DFT results

[HSE06] ScSiO (R-3m, no. 166): lowest Γ-point phonon frequency excluding acoustic modes (imaginary reported as negative) = 154.2 cm^-1